Compound	Symmetry	Case	Functional	Remark	Surface energy per unit area [J/m^2]
V3C	Pmmn	(100) surface, 10.4 Å film	PET-OMat-S (machine-learned potential)	-	2.4
Zn4PtLa5(110) slab	P4/mmm	5.2 Å thick film	DFT-PBEsol	doubtful: the cells may differ in a second way, such as a distortion that only some of them made, so their differences needn't come from the stated change	0.9
CaAg2Ga2	P4/nmm	(100) surface, 6.4 Å film	DFT (r2SCAN)	doubtful: it includes the strain energy of another functional's geometry	0.9
BiPbK(10-10) slab	P63mc	8.1 Å thick film	SevenNet-l3i5 (machine-learned potential)	-	0.3
RhSrGe3(100) slab	I4mm	6.6 Å thick film	DFT (LDA)	doubtful: it includes the strain energy of another functional's geometry	1.1
Pd2P(111) slab	Fm-3m	19.6 Å thick film	PET-OMat-S (machine-learned potential)	-	0.6
IrCo3Ni	R3m	(11-20) surface, 6.4 Å film	BEEF-vdW	doubtful: it includes the strain energy of another functional's geometry	2.3
Pt5PdGe2Si	Amm2	(010) surface, 17.1 Å film	DFT-PBEsol	-	1.5
Zn2ScLa(110) slab	P4/mmm	7.3 Å thick film	PET-OMAD-S (machine-learned potential)	-	0.9
Rh3Ru(0001) slab	P63/mmc	8.6 Å thick film	DFT-PBEsol	-	2.5
Y3PS2(10-10) slab	P-3m1	13.5 Å thick film	DFT-PBEsol	-	1.4
RhPtNiGa	F-43m	(110) surface, 6.3 Å film	hybrid DFT (HSE06)	doubtful: it includes the strain energy of another functional's geometry	1.2
TiWHf2O8(010) slab	Immm	10.0 Å thick film	DFT-PBEsol	-	1.1
La2Mg3Ba(101) slab	P4/mmm	11.4 Å thick film	DFT-PBEsol	-	0.8
Ta2Ti4C5(110) slab	C2/m	8.8 Å thick film	DFT-PBEsol	-	3.2
InLa2Ge(110) slab	Amm2	9.4 Å thick film	PET-OMat-S (machine-learned potential)	-	0.7